First-principles data

formula & system & functional & remark & rigid dissociation energy for loss of neutral F (no atoms relaxed) [eV] \\
\hline
(111) face of silicon with F at a coverage of 5.2 nm⁻² substituting for H in an original termination of one H per outermost atom & recoil ejection of F from the surface, primary knock-on atom F in the topmost position, 1 F–Si bond to the slab, directed along the normal toward vacuum, 1.15 nm² cell, 0 K & PBEsol on r²SCAN geometries & the same calculation in r2SCAN missed its lab check on differences between elements' cohesive energies & 6.14 \\